{"formula": "PtSSi", "sg": "Pca2_1, no. 29", "case": "15 GPa", "xc": "DFT (r2SCAN)", "static dielectric constant κ": 16}
{"formula": "CaTiTeO6", "sg": "P312", "xc": "DFT (PBEsol)", "static dielectric constant κ": 15}
{"formula": "NaPPtS4", "sg": "I4/mcm, no. 140", "xc": "DFT (r2SCAN)", "static dielectric constant κ": 8}
{"formula": "zinc blende boron phosphide", "case": "uniaxially strained by +2% along [110]", "xc": "DFT (PBEsol)", "static dielectric constant κ": 9, "lab value": "unstrained BP (cubic, F-43m): static permittivity = 11 (298 K)"}
{"formula": "huanzalaite (magnesium tungstate)", "case": "+1.6% equibiaxial strain in (001)", "xc": "DFT (PBEsol)", "static dielectric constant κ": 14, "lab value": "unstrained MgWO4 (P2/c): static permittivity = 18 (298 K, eps11 component, 5-500 kHz)"}
{"formula": "LaNiSb", "sg": "F-43m, no. 216", "xc": "DFT (PBEsol)", "remark": "doubtful", "static dielectric constant κ": 24}
{"formula": "AlGa5N6", "sg": "P3m1, no. 156", "xc": "DFT (r2SCAN)", "static dielectric constant κ": 10}
{"formula": "beta-silicon nitride", "case": "uniaxially strained by -2.25% along [11-20]", "xc": "DFT (r2SCAN)", "static dielectric constant κ": 8, "lab value": "unstrained Si3N4 (P63/m): static permittivity = 7.9 (ceramic, hot-pressed, at 10 GHz)"}
{"formula": "K3Ta2AsO9", "sg": "P-3m1", "xc": "DFT (r2SCAN)", "static dielectric constant κ": 46}
{"formula": "Sr2P2O7 (strontium pyrophosphate)", "sg": "C2/m, no. 12", "case": "[001], [010] shear strain component = +3.38%", "xc": "DFT (r2SCAN)", "static dielectric constant κ": 8, "lab value": "unstrained Sr2P2O7 (α, Pnma): static permittivity = 7.1 (ceramic, at microwave frequency)"}
{"formula": "CdGa2O4 (cadmium gallate)", "sg": "Fd-3m, no. 227", "case": "same cell size and shape as CdIn2O4", "xc": "r2SCAN+D3(BJ)", "static dielectric constant κ": 25}
{"formula": "LiHfPtAl", "sg": "F-43m", "xc": "DFT (PBEsol)", "static dielectric constant κ": 24}
{"formula": "NaCaP", "sg": "P-62m", "xc": "DFT (PBEsol)", "remark": "doubtful", "static dielectric constant κ": 20}
{"formula": "F6MgTl2Zn", "sg": "Fm-3m, no. 225", "xc": "DFT (PBEsol)", "static dielectric constant κ": 18}
{"formula": "KO4Rb2Tc", "sg": "I-4, no. 82", "case": "2.5 GPa", "xc": "DFT (PBEsol)", "remark": "doubtful", "static dielectric constant κ": 8}
{"formula": "KRb3Pd2H4", "sg": "Amm2", "xc": "DFT (PBEsol)", "remark": "doubtful", "static dielectric constant κ": 10}